Simulation summary

ZnMnAl4Se8 (C2), at 300 K / DFT (r2SCAN) / a-axis lattice thermal conductivity of a single 100 nm grain 3.2 W/(m K) / lattice contribution to the thermal conductivity along b within one grain of size 100 nm 3.9 W/(m K) / intragranular κ_lat along the c axis (grain size 100 nm) 3.1 W/(m K)
KScS2 (R-3m), at 600 K / DFT (r2SCAN) / a-axis lattice thermal conductivity of a single 100 nm grain 2.9 W/(m K) / lattice contribution to the thermal conductivity along b within one grain of size 100 nm 2.9 W/(m K) / intragranular κ_lat along the c axis (grain size 100 nm) 1.6 W/(m K)
columbite MnNb2O6, temp. 300 K / r2SCAN+U / a-axis lattice thermal conductivity of a single 100 nm grain 3.0 W/(m K) / lattice contribution to the thermal conductivity along b within one grain of size 100 nm 3.3 W/(m K) / intragranular κ_lat along the c axis (grain size 100 nm) 5.4 W/(m K)
MgScRhO4 (Imma), at 300 K / DFT (r2SCAN) / a-axis lattice thermal conductivity of a single 100 nm grain 15 W/(m K) / lattice contribution to the thermal conductivity along b within one grain of size 100 nm 18 W/(m K) / intragranular κ_lat along the c axis (grain size 100 nm) 12 W/(m K)
perovskite SrHfS3, temp. 300 K / DFT (r2SCAN) / a-axis lattice thermal conductivity of a single 100 nm grain 1.7 W/(m K) / lattice contribution to the thermal conductivity along b within one grain of size 100 nm 1.7 W/(m K) / intragranular κ_lat along the c axis (grain size 100 nm) 1.4 W/(m K)
CaAgSb (Pnma), temp. 300 K / DFT (r2SCAN) / a-axis lattice thermal conductivity of a single 100 nm grain 0.53 W/(m K) / lattice contribution to the thermal conductivity along b within one grain of size 100 nm 0.50 W/(m K) / intragranular κ_lat along the c axis (grain size 100 nm) 0.52 W/(m K)
Cd2(SeO3)F2 (Pnma), temp. 300 K / DFT (r2SCAN) / a-axis lattice thermal conductivity of a single 100 nm grain 1.4 W/(m K) / lattice contribution to the thermal conductivity along b within one grain of size 100 nm 1.7 W/(m K) / intragranular κ_lat along the c axis (grain size 100 nm) 1.2 W/(m K)
CrWO4 (Cmmm), temp. 300 K / r2SCAN+U / a-axis lattice thermal conductivity of a single 100 nm grain 15 W/(m K) / lattice contribution to the thermal conductivity along b within one grain of size 100 nm 13 W/(m K) / intragranular κ_lat along the c axis (grain size 100 nm) 34 W/(m K)
BiMnO(PO4) (P21/c), temp. 300 K / r2SCAN+U / a-axis lattice thermal conductivity of a single 100 nm grain 1.3 W/(m K) / lattice contribution to the thermal conductivity along b within one grain of size 100 nm 1.3 W/(m K) / intragranular κ_lat along the c axis (grain size 100 nm) 1.5 W/(m K)
SnIrSe (P21/c), temp. 600 K / DFT (r2SCAN) / a-axis lattice thermal conductivity of a single 100 nm grain 4.0 W/(m K) / lattice contribution to the thermal conductivity along b within one grain of size 100 nm 4.1 W/(m K) / intragranular κ_lat along the c axis (grain size 100 nm) 3.9 W/(m K)
BaMg2S3 (Immm), temp. 600 K / DFT (r2SCAN) / a-axis lattice thermal conductivity of a single 100 nm grain 1.4 W/(m K) / lattice contribution to the thermal conductivity along b within one grain of size 100 nm 1.8 W/(m K) / intragranular κ_lat along the c axis (grain size 100 nm) 1.1 W/(m K)
Ce3BeCrS7 (P63), temp. 600 K / DFT (r2SCAN) / a-axis lattice thermal conductivity of a single 100 nm grain 0.82 W/(m K) / lattice contribution to the thermal conductivity along b within one grain of size 100 nm 0.82 W/(m K) / intragranular κ_lat along the c axis (grain size 100 nm) 1.5 W/(m K)
Sc2WO6 (P42/mnm), at 600 K / DFT (r2SCAN) / a-axis lattice thermal conductivity of a single 100 nm grain 4.0 W/(m K) / lattice contribution to the thermal conductivity along b within one grain of size 100 nm 4.0 W/(m K) / intragranular κ_lat along the c axis (grain size 100 nm) 3.5 W/(m K)
PtP2O6 (Pmna), temp. 600 K / DFT (r2SCAN) / a-axis lattice thermal conductivity of a single 100 nm grain 4.2 W/(m K) / lattice contribution to the thermal conductivity along b within one grain of size 100 nm 8.0 W/(m K) / intragranular κ_lat along the c axis (grain size 100 nm) 4.7 W/(m K)
Cr2HfS4 (C2/m), temp. 600 K / DFT (r2SCAN) (remark: metallic, and in good metals electrons carry most of the heat; the lattice part leaves out scattering by electrons, so may be too high) / a-axis lattice thermal conductivity of a single 100 nm grain 1.1 W/(m K) / lattice contribution to the thermal conductivity along b within one grain of size 100 nm 1.6 W/(m K) / intragranular κ_lat along the c axis (grain size 100 nm) 0.97 W/(m K)
GeSi2As3 (C2/m), temp. 300 K / r2SCAN+rVV10 / a-axis lattice thermal conductivity of a single 100 nm grain 2.5 W/(m K) / lattice contribution to the thermal conductivity along b within one grain of size 100 nm 19 W/(m K) / intragranular κ_lat along the c axis (grain size 100 nm) 3.7 W/(m K)